Computed values

When 4H-tin disulfide (at 4.5 GPa) is calculated with r2SCAN+D3(BJ), the volume change is -9.797 %.
When tungstenite (tungsten disulfide) (P6$_{3}$/mmc) (at 1.5 GPa) is calculated with r2SCAN+D3(BJ), the volume change is -2.765 %.
We ran DFT (r2SCAN) on tetragonal Cd$_{3}$Mg$_{2}$SeTe$_{4}$ (I$\bar{4}$m2) (at 2 GPa) and found that its volume change is -4.347 %.
When rhombohedral ScIn$_{2}$AlN$_{4}$ (R$\bar{3}$m) (at 2 GPa) is calculated with DFT (r2SCAN), the volume change is -0.925 %.
When rhombohedral MgCdSeTe (R3m) (at 1 GPa) is calculated with DFT (r2SCAN), the volume change is -2.174 %.
When rhombohedral ordered In$_{0.4}$Al$_{0.6}$N (R3m) (at 20 GPa) is calculated with DFT (r2SCAN), the volume change is -9.045 %.
We ran DFT (r2SCAN) on rhombohedral ordered Ga$_{0.5}$Al$_{0.5}$N (R$\bar{3}$m) (at 4 GPa) and found that its volume change is -1.481 %.
When tetragonal LaAuGa$_{6}$ (P4/mmm) (at 5 GPa) is calculated with DFT (r2SCAN), the volume change is -5.141 %.
When HfTe (P-6m2) (at 4 GPa) is calculated with DFT (r2SCAN), the volume change is -3.492 %.
When hexagonal W$_{2}$GaC (P6$_{3}$/mmc) (at 3 GPa) is calculated with DFT (r2SCAN), the volume change is -1.313 %.
When rhombohedral Ga$_{4}$BP$_{4}$Sb (R3m) (at 12 GPa) is calculated with DFT (r2SCAN), the volume change is -10.98 %.
We ran DFT (r2SCAN) on Ca3PbS4 (P4/mmm) (at 6 GPa) and found that its volume change is -8.020 %.
When rhombohedral graphite (carbon) (at 4 GPa) is calculated with r2SCAN+rVV10, the volume change is -6.527 %.
When tetragonal Pt$_{2}$AuZn$_{3}$ (P4/mmm) (at 4.5 GPa) is calculated with DFT (r2SCAN), the volume change is -2.496 %.
We ran DFT (r2SCAN) on rhombohedral Ca$_{2}$LaNbO$_{6}$ (R3) (at 16 GPa) and found that its volume change is -10.71 %.
We ran DFT (r2SCAN) on NaAlAsH (P63mc) (at 6 GPa) and found that its volume change is -12.11 %.
When rhombohedral ordered Sc$_{0.5}$Al$_{0.5}$N (R3m) (at 16 GPa) is calculated with DFT (r2SCAN), the volume change is -7.776 %.
When CsRbSn2O3 (R-3m) (at 6 GPa) is calculated with DFT (r2SCAN), the volume change is -15.25 %.
When trigonal MgCdZnO$_{3}$ (P3m1) (at 5 GPa) is calculated with DFT (r2SCAN), the volume change is -3.713 %.
When trigonal ordered CrS$_{1.5}$Se$_{0.5}$ (P3m1) (at 4 GPa) is calculated with r2SCAN+D3(BJ), the volume change is -7.206 %.
When Hf3TiSe5Te3 (P3m1) (at 4 GPa) is calculated with r2SCAN+rVV10, the volume change is -8.994 %.
When tetragonal InScCu$_{2}$O$_{2}$Te$_{2}$ (P4mm) (at 5 GPa) is calculated with DFT (r2SCAN), the volume change is -6.535 %.
When tetragonal CaIrSn (P4/nmm) (at 6 GPa) is calculated with DFT (r2SCAN), the volume change is -6.747 %.
We ran DFT (r2SCAN) on rhombohedral ordered Zr$_{0.25}$Ti$_{0.75}$S$_{2}$ (R$\bar{3}$m) (at 1.5 GPa) and found that its volume change is -2.747 %.